| crystal | symmetry | system | method | remark | result |
|---|---|---|---|---|---|
| 2H-moly disulfide | - | under +1% of biaxial strain in the (0001) plane | r2SCAN+rVV10 | - | theoretical largest eigenvalue gap in the neighborhood of the Fermi level 0.837 eV; theoretical energy gap between occupied and unoccupied states 0.837 eV |
| GeBiSbS$_4$ | R3m | neutral Ge antisite on the Bi site, 28-atom cell | LDA | - | theoretical largest eigenvalue gap in the neighborhood of the Fermi level 0.290 eV; theoretical energy gap between occupied and unoccupied states 0.000 eV |
| In$_2$AgKS$_4$ | I-4 | - | mBJ | - | theoretical largest eigenvalue gap in the neighborhood of the Fermi level 1.975 eV; theoretical energy gap between occupied and unoccupied states 1.975 eV |
| Ge3Si3N8 | R-3m | neutral N vacancy (next to 3 Ge and 1 Si), 28-atom cell | LDA | doubtful | theoretical largest eigenvalue gap in the neighborhood of the Fermi level 0.927 eV |